a-Zn₂SiO₄, reaction Si-O + NH3 → Si-NH2 + H-O of one molecule with one Si-O bond, reaction at Si in 4-fold O coordination, cleaving a representative 1.63 Å bond to O that is linked to 1 Si and 2 Zn at 124° and 129° to the cleaved bond
functional: PBE0-D3(BJ) on r²SCAN+rVV10 geometries
remark: the same calculation in r2SCAN+rVV10 missed its lab check on reaction energies; a learned potential made the glass; other bonds change too; the search is unsure in glasses with a metal; the attacked bond doesn't fully break; counted from a lower form of the glass
energy of reaction from the separated gas molecule and glass, negative when energetically favored: 1.52 eV

Al(N(CH₃)₂)2(EtCp)* → Al(N(CH₃)₂)2* + EtCp* on the Al-terminated (101̄1) surface of Ni₂Al₃
functional: rev-vdW-DF2
remark: this method puts whole depositions too far uphill; an adsorbate's ring lies on the surface, and has nearly left its metal
ΔE of reaction with adsorbates at infinite separation: -0.40 eV

*N₂O → *NO + *N on CH₂CHCHCH₂*-precovered Ru(0001), 2.0 CH₂CHCHCH₂* nm⁻², slab cell with a surface area of 1.02 nm²
functional: rev-vdW-DF2
remark: not checked against measurements
ΔE of reaction with adsorbates at infinite separation: -2.06 eV

the reaction Al(N(CH3)2)2(EtCp)* → Al(N(CH3)2)(EtCp)* + N(CH3)2* on Al-terminated NiAl(100)
functional: RPBE//rev-vdW-DF2
remark: this method puts whole depositions too far uphill; an adsorbate's ring lies on the surface, and has nearly left its metal
ΔE of reaction with adsorbates at infinite separation: -0.32 eV